Simulation summary

Calculations on the reaction cyclo[C(C(C)(CH2))CCHC(CH3)(O)CHCH]* + O* → cyclo[C(C(C)(CH2))CCC(CH3)(O)CHCH]* + OH* on Ru(10-11) with optB88-vdW//rev-vdW-DF2 (remark: not checked against measurements) yield a reaction energy (each species adsorbed separately) of 0.49 eV.
Calculations on the reaction TiCl4 → TiCl2* + Cl* + Cl* (in which further bonds part too) on bare Mo(110) (1.12 nm² cell) with optB88-vdW//r2SCAN+rVV10 (remark: not checked against measurements; other bonds change too) yield a reaction energy (from the separated reactants to the adsorbed products) of -3.68 eV.